Relaxed structures from a DFT study of the gas-phase ligand exchange Ti(CH3CH(CH3)O)4 + BH3 → TiH(CH3CH(CH3)O)3 + BH2OCH(CH3)2

They can include metastable forms and fragments. Learned potentials proposed many of the starting structures.

An intermediate (1 B, 12 C, 31 H, 4 O and 1 Ti atoms, singlet), relaxed in ωB97X-D3(BJ):
49
pbc="F F F"
Ti 0.06 -0.073 -0.226
C -1.157 1.826 2.826
H -1.682 0.982 3.301
H -1.138 2.668 3.536
H -1.72 2.138 1.933
C 0.258 1.419 2.439
H 0.755 2.28 1.954
C 1.096 0.957 3.623
H 0.621 0.091 4.112
H 1.198 1.764 4.366
H 2.102 0.658 3.291
O 0.196 0.366 1.488
C 3.635 0.114 -2.355
H 4.02 -0.837 -1.955
H 4.49 0.767 -2.592
H 3.088 -0.097 -3.285
C 2.717 0.782 -1.339
H 2.338 1.731 -1.76
C 3.411 1.065 -0.013
H 3.745 0.123 0.451
H 2.725 1.57 0.684
H 4.288 1.714 -0.163
O 1.595 -0.066 -1.125
C 0.142 -3.228 1.566
H -0.202 -4.027 2.242
H 0.524 -2.393 2.175
H 0.967 -3.62 0.952
C -0.997 -2.742 0.677
H -1.364 -3.587 0.065
C -2.16 -2.169 1.481
H -2.587 -2.937 2.144
H -2.956 -1.807 0.814
H -1.813 -1.327 2.1
O -0.495 -1.775 -0.236
C -1.119 -0.23 -3.431
H -1.646 -0.468 -4.368
H -0.309 0.479 -3.654
H -0.677 -1.158 -3.035
C -2.086 0.369 -2.42
H -2.524 1.295 -2.824
C -3.19 -0.588 -2.005
H -3.811 -0.847 -2.877
H -2.758 -1.513 -1.597
H -3.835 -0.127 -1.242
O -1.359 0.774 -1.24
B -0.745 2.191 -1.17
H -0.295 2.508 -2.251
H 0.197 2.02 -0.367
H -1.542 2.966 -0.687
